DFT results

Q: What does BLYP give for Ti substituting for Cr in a sheet of CrI3 (1 in 8)?
A: The M<sub>tot</sub> per cell is 22 Bohr magnetons and the largest on-site spin moment is 3.175 Bohr magnetons.

Q: What does PET-OMAD-S (machine-learned potential) give for a Sr<sub>Ca</sub> center (6-fold site) in calcium iridium oxide (Ca<sub>5</sub>Ir<sub>3</sub>O<sub>12</sub>) [P-62m, hexagonal] (1-in-10 replacement)?
A: The energy of substitution is 0.30 eV.

Task: estimate the vdW-DF result for a Pd<sub>Sc</sub> center in rock-salt ScN (1-in-16 replacement) (remark: doubtful: it includes the strain energy of another functional's geometry).
Answer: energy of substitution 6.29 eV

Task: estimate the GGA-PBEsol result for a N<sub>O</sub> center (1-fold site) in strontium iron chromium oxide (SrFeCr<sub>2</sub>O<sub>8</sub>) [P-3, trigonal] (1-in-24 replacement).
Answer: DOS near E<sub>F</sub> (about ±0.4 eV) 0.224 states/eV per atom, spin polarisation in the vicinity of the Fermi level -97.90 %, M<sub>tot</sub> per cell 13 Bohr magnetons and largest on-site spin moment 3.473 Bohr magnetons

Q: What does BLYP give for the (010) face of barium calcium silicide (BaCaSi) [Pnma, orthorhombic] (12.5 Å thin film)?
A: The EA is 2.26 eV.

Q: What does r²SCAN give for intermetallic Li<sub>4</sub>Cd<sub>4</sub>TiAg [P4/m, tetragonal]?
A: The DOS near E<sub>F</sub> (about ±0.4 eV) is 0.481 states/eV per atom.

Q: What does GGA-PBEsol give for a V<sub>Cu</sub><sup>×</sup> center (site 2 of 2) in intermetallic MgCu<sub>6</sub>Al [P-6m2, hexagonal] (24-atom cell, chemical potentials of the pure elements)?
A: The defect formation energy is 0.86 eV.

Q: What does r²SCAN give for the (100) intermetallic Cu<sub>3</sub>Sn surface [I4/mmm, tetragonal] (7.7 Å thin film) (remark: doubtful)?
A: The DOS near E<sub>F</sub> (about ±0.2 eV) is 0.412 states/eV per atom.

Q: What does vdW-DF3-opt1 give for the (101) intermetallic La<sub>5</sub>Ag<sub>4</sub>Sn surface [P4/mmm, tetragonal] (14.6 Å thin film)?
A: The work function Φ is 3.49 eV.

Task: estimate the HISS result for a film, in (001) orientation, of intermetallic Pt<sub>3</sub>AgCu<sub>8</sub> (~13 Å thick ({111} of the parent cubic lattice)).
Answer: calculated energy gap 0.00 eV

Task: estimate the HSE result for a Br<sub>S</sub> center in Ag<sub>2</sub>HgSiS<sub>2</sub>Se<sub>2</sub> [C2, monoclinic] (1-in-8 replacement).
Answer: calculated largest eigenvalue gap in the neighborhood of the Fermi level 0.938 eV and calculated E<sub>gap</sub> (HOMO-LUMO) 0.000 eV

Q: What does HSE give for a W<sub>V</sub> center in intermetallic V<sub>4</sub>Al<sub>5</sub> [I4/mmm, tetragonal] (1-in-12 replacement)?
A: The energy of substitution is 0.60 eV.

Task: estimate the HSE result for intermetallic Hf<sub>2</sub>Fe<sub>2</sub>Zn [P4/mbm, tetragonal].
Answer: DOS near E<sub>F</sub> (about ±0.4 eV) 0.515 states/eV per atom, spin polarisation in the vicinity of the Fermi level 9.05 % and largest on-site spin moment 2.415 Bohr magnetons

Q: What does GGA-PBEsol give for the (100) surface of MnFeAl2 [I-4m2] (3.6 Å film)?
A: The work function Φ is 3.67 eV.

Q: What does r²SCAN give for Rb at the Cs position in Zn$_{4}$CsAs$_{3}$ [P4/mmm] (substitution level 1/4)?
A: The calculated largest eigenvalue gap in the neighborhood of the Fermi level is 0.220 eV and the calculated E<sub>gap</sub> (HOMO-LUMO) is 0.220 eV.

Q: What does BLYP give for a Sn<sub>Al</sub> center (site 3 of 3) in intermetallic Ca<sub>2</sub>Ag<sub>4</sub>Al<sub>5</sub> [Fmmm, orthorhombic] (1-in-15 replacement)?
A: The DOS near E<sub>F</sub> (about ±0.4 eV) is 0.340 states/eV per atom.

Task: estimate the DFT-LDA result for the (100) face of thorium gold silicide (ThAu<sub>2</sub>Si<sub>2</sub>) [I4/mmm, tetragonal] (8.6 Å thin film).
Answer: surface energy per unit area 1.43 J m⁻²

Task: estimate the GGA-PBEsol result for vanadium gallium boride (V<sub>2</sub>GaB) [R3m, rhombohedral].
Answer: DOS near E<sub>F</sub> (about ±0.4 eV) 0.495 states/eV per atom

Task: estimate the r²SCAN result for a H<sub>i</sub><sup>×</sup> center in W<sub>3</sub>CrCN<sub>3</sub> [P3m1, trigonal] (32-site supercell).
Answer: largest displacement of a host atom 0.054 Å

Q: What does DFT-LDA give for Se substituting for Br in C2NH8Br [P21/m] (1 in 4)?
A: The M<sub>tot</sub> per cell is 1 Bohr magnetons and the largest on-site spin moment is 0.769 Bohr magnetons.

Q: What does r²SCAN give for intermetallic Pt<sub>7</sub>Ni<sub>4</sub> [P-1, triclinic] (remark: doubtful)?
A: The B<sub>0</sub> is 228 GPa.

Q: What does HSE give for intermetallic TiTaWAl [P4mm, tetragonal]?
A: The calculated energy gap is 0.00 eV.

Task: estimate the r2SCAN+rVV10 result for a Li<sub>i</sub><sup>×</sup> center in β-FeSO<sub>4</sub> (48-site supercell).
Answer: M<sub>tot</sub> per cell 31 Bohr magnetons and largest on-site spin moment 3.444 Bohr magnetons

Task: estimate the HISS result for Y5Te [P4/mmm].
Answer: calculated energy gap 0.00 eV